DFT results

| crystal | space group | case | functional | remark | result |
|---|---|---|---|---|---|
| GaN(0001) covered by 3/4 ML NH2 + 1/4 ML NH3 at Ga atop sites | - | band of the Ga-N stretch of NH3 bonded to Ga (3 modes per cell), slab model with a cell area of 1.0 nm² | rev-vdW-DF2 | the slab has an unscreened polarization field | harmonic wavenumber (intensity-weighted mean) 460 cm-1 |
| silicon (Si) | - | nearest-neighbor H_i–N_Si pair, charge 0, C3v symmetry, local vibrational mode: the 3rd highest of 3, a bend or wag of H across its bond to Si, 2-fold degenerate | RPBE at r2SCAN's lattice | - | harmonic wavenumber (64-site cell, one k-point) 595 cm-1 |
| germanium (Ge) | - | C_i, at the measured lattice, charge 0, Cs symmetry, local vibrational mode: the 3rd highest of 3 | GGA-PBEsol | the ground state's spin is unsure | harmonic wavenumber (64-site cell, one k-point) 308 cm-1 |
| aluminum nitride (AlN) | - | nearest-neighbor H_i–V_N pair, charge +2, C3v symmetry, local vibrational mode: the only one, 2-fold degenerate | r2SCAN meta-GGA | the H fills the vacancy | harmonic wavenumber 962 cm-1 |
| hydroxylated α-cristobalite SiO2(101) (single silanols, 4.9 OH/nm²) | - | band of the bend of OH bonded to Si (mixed with the bend of OH bonded to Hf and Si; Si-O stretch of OH bonded to Si; the 2nd highest in wavenumber of 3 such; one mode per cell) at the reacting site after the step O-H* + Hf(OMe)4 → O-Hf(OMe)3* + MeOH, slab model with a cell area of 1.6 nm² | rev-vdW-DF2 | such values missed their lab check in r2SCAN+rVV10; the product may have lower forms | harmonic wavenumber 980 cm-1 |
| β-Si3N4(0001) surface terminated with 6.0 NH2 and 6.0 NH per nm² | - | band of the N-H stretch of weakly hydrogen-bonded NH bonded to two Si (one mode per cell) at the reacting site before the step N-H* + SiMe2(NMe2)2 → N-SiMe(NMe2)2* + CH4, slab model with a cell area of 1.5 nm² | r2SCAN+rVV10 | such values missed their lab check in r2SCAN+rVV10 | harmonic wavenumber 3395 cm-1; harmonic wavenumber with D in place of H 2480 cm-1 |
| InGaZnO4 | P2/m | vacancy of Ga next to interstitial H, Ga and Zn ordered in rows, charge -2, Cs symmetry, local vibrational mode: the highest of 3, mainly a stretch of O-H | PBEsol at r2SCAN's lattice | - | harmonic wavenumber 3190 cm-1 |
| hydroxylated α-Al2O3(0001) slab bearing 15.3 bridging OH per square nanometer of surface | - | band of the bend of OH bonded to two Al (3 modes per cell) at the reacting site after the step O-H* + SiCl4 → O-SiCl3* + HCl, slab model with a cell area of 1.4 nm² | GGA-PBEsol | such values missed their lab check in r2SCAN+rVV10; the product may have lower forms; less sure, as it couples to atoms that were held | harmonic wavenumber (intensity-weighted mean) 837 cm-1 |